Simulation summary

Si$_3$N$_4$/GaN stack with interfaces on the polar GaN faces, N atom (bonded to 3 Si at 1.66 to 1.78 Å; 2.6 Å from the defect's centre; 4.5 Å into the amorphous Si3N4 from the interface at the Ga face (0001) of GaN) at an N vacancy (charge +1; 5.5 Å into the amorphous Si3N4 from the interface at the Ga face (0001) of GaN) in a stack; HSE06 (remark: one small model of the interface); IAO atomic charge of nitrogen in the electronic ground state -1.12 e
quartz (silica) [#154], Ag$_{i}$ center, total spin moment of 1 μB in the 0 charge state and 0 μB in the -1 charge state, with a metastable structure in the 0 charge state; HISS (remark: one charge is never the lowest (negative U); such values missed their lab check); structural relaxation energy of the q = 0 state from the atomic positions of the q = -1 state 1.17 eV; Huang–Rhys factor in charge state 0, starting from the geometry of charge state -1 29; effective vibrational energy ħΩ of the charge 0 state along the 0/-1 configuration coordinate 32 meV; structural relaxation energy of the q = -1 state from the atomic positions of the q = 0 state 1.29 eV; Huang–Rhys factor in charge state -1, starting from the geometry of charge state 0 29; effective vibrational energy ħΩ of the charge -1 state along the 0/-1 configuration coordinate 36 meV
non-crystalline In–Ga–Zn oxide with [In]:[Ga]:[Zn] = 1:3:6, O atom (neighbours Ga at 1.80 Å (which has 3 O), Ga at 1.85 Å (3 O), Zn at 2.03 Å (4 O); 2.58 Å from the defect) at an O vacancy holding one H (charge -1; as H on metal; the missing O was bonded to 1 Ga and 3 Zn; nearest metals Ga at 1.8 Å, Zn at 1.9 Å, Zn at 2.2 Å, Zn at 2.6 Å and Zn at 3.3 Å); r2SCAN (remark: such values missed their lab check; a learned potential made the glass; metals trap two of the electrons, and in HSE06 such forms are almost never as stable as charge +1); ¹⁷O C_Q 4.13 MHz; quadrupolar asymmetry 0.64
the gas-phase protolysis Al(CH3)2Cl + N2H4 → Al(NH2NH)(CH3)Cl + CH4; transition-state theory with Eckart tunneling on ωB97M-V//ωB97X-D3(BJ) (remark: this method missed its lab check on rates); log10 of the per-collision reaction probability at 100 °C in the high-pressure limit -7.6; log10 of the per-collision reaction probability at 200 °C in the high-pressure limit -7.2; log10 of the per-collision reaction probability at 300 °C in the high-pressure limit -6.9; log10 of the per-collision reaction probability at 400 °C in the high-pressure limit -6.6
unsupported (001) nanosheet comprising 6 cationic layers of orthorhombic Pca21-HfO$_2$, polarization along c, per 26 Å² cell: 3 H$_2$O on each side, 1 H⁺ removed from the positive side and added to the negative side; HSE06 on r2SCAN+rVV10 geometries (remark: not checked against measurements; some molecules are loosely bound and turn easily; sensitive to the arrangement of H; the k-mesh can miss a band edge); ionisation energy of the positively polarised face 7.15 eV; ionization potential of the negatively polarized surface 5.91 eV
clean Si-Co-Si trilayer-terminated CoSi$_2$(111), Cl atom (bonded to Si and Co of the surface) of reacted TaCl5 (split into Cl3Ta (on Co and Si), Cl (on Si) and Cl (on Co and Si)), at a coverage of 0.91/nm²; r2SCAN ΔSCF on r2SCAN+rVV10 geometries (remark: not checked against measurements; other products may be lower); Cl 2p3/2 binding energy plus the adsorbate-free surface's work function, minus the mean 2p3/2 binding energy of the inequivalent Cl atoms bonded to Ta in gaseous TaCl$_5$ -1.97 eV; initial-state part of the Cl 2p3/2 shift (relative to Cl bonded to Ta in gaseous TaCl5, the mean over its unlike such atoms, after adding the adsorbate-free surface's work function) 0.54 eV; final-state (screening) part of the Cl 2p3/2 shift (relative to Cl bonded to Ta in gaseous TaCl5, the mean over its unlike such atoms, after adding the adsorbate-free surface's work function) -2.51 eV
elementary step CH$_3$NCCH$_2$* → CH$_3$N* + CH$_2$C* on NiAl(110) with mixed Al/Ni termination; optB88-vdW//rev-vdW-DF2 (remark: not checked against measurements); surface reaction energy ΔE, each adsorbate in its own cell -0.04 eV
rhombohedral YOF [R-3m], Gd on Y's site; HSE06 (remark: the carriers may be the host's own; a charge may not be stable; the host's gap may be too narrow; 4f levels left out); ε(-/0) − E$_v$ 6.26 eV; E$_c$ − ε(-/0) 0.37 eV
a shorted capacitor of polar (Pca21) HfO2 (001) between Pt(111) electrodes, 8 cation planes thick, fcc Pt strained to fit the film, abrupt single-domain model, polarization counted from cubic fluorite; self-consistent HSE06 on r2SCAN+rVV10 geometries (remark: not checked against measurements; the electrode is strained by up to 6.2%; an electrode reconstructed; a hybrid is unreliable in the metal); internal electric field along the film normal (positive along the polarization) 1.1 MV/cm
aqueous conversion of [In(OH)(H2O)5]²⁺ (octahedral, singlet) to [In(OH)(H2O)4]²⁺ (trigonal bipyramidal, singlet), any H2O consumed or released counted as liquid water; PBE0-D3(BJ)/SMD//B3LYP-D4 with no outer waters (remark: not checked against measurements); standard-state Gibbs free energy change (25 °C) 22.7 kJ mol⁻¹
free-standing rs-AlN(100) (bulk space group Fm-3m, thickness of 6 cation layers), no adsorbates; r2SCAN+rVV10 (remark: not checked against measurements); ⟨q$_{Bader}$⟩ of cations in cation layer 1 (surface layer = 1, average of both faces) 2.44 e; ⟨q$_{Bader}$⟩ of cations in cation layer 2 (surface layer = 1, average of both faces) 2.47 e; ⟨q$_{Bader}$⟩ of cations in cation layer 3 (surface layer = 1, average of both faces) 2.47 e
rutile-type TiO$_2$ with 2 Ga and 1 W substituted on the Ti sublattice per 8-formula-unit cell, space group C2, fully optimized lattice, most stable atomic arrangement found; PBEsol (remark: not checked against measurements); lowest zone-center optical phonon frequency of the 24-atom cell without LO-TO splitting 60 cm⁻¹; frequency of the highest zone-center optical mode (24 atoms per cell, no LO/TO splitting) 861 cm⁻¹